Crystal	Symmetry	Case	Method	Remark	Result
trigonal Cd<sub>2</sub>Zn<sub>4</sub>S<sub>3</sub>Se<sub>3</sub>	P3m1, trigonal	-	PET-MAD-S 1.6 (machine-learned potential)	-	formation energy -0.85 eV per atom
AlSbO4	Cmcm	-	DFT-r2SCAN	-	formation energy -2.04 eV per atom
rhombohedral ScYS<sub>3</sub>	R3c, rhombohedral	-	DFT-r2SCAN	-	volume 23.1 Å³ per atom
trigonal HgMg<sub>3</sub>S<sub>2</sub>Te<sub>2</sub>	P3m1, trigonal	-	r2SCAN+SOC	-	electron effective mass 0.17 electron masses
B19 MoPt	-	-2.4% biaxial strain in the (010) plane, other dimensions held	MEAM (force field)	without LO-TO splitting	highest zone-center phonon 398 cm⁻¹
MnPt5	Cmmm	-	DFT-HSE06	without LO-TO splitting	highest zone-center phonon 220 cm⁻¹
hexagonal AuRh	P-6m2, hexagonal	-	DFT-HSE06	-	volume 16.1 Å³ per atom
monoclinic CaSbO<sub>2</sub>Cl	P2<sub>1</sub>/m, monoclinic	-	SevenNet-0 (machine-learned potential)	-	shear modulus (Hill average) 17.96 GPa; Young's modulus (Hill average) 47.22 GPa; Poisson's ratio (Hill average) 0.314; longitudinal speed of sound in a polycrystal 4.142 km/s; transverse speed of sound in a polycrystal 2.155 km/s; elastic Debye temperature 265.9 K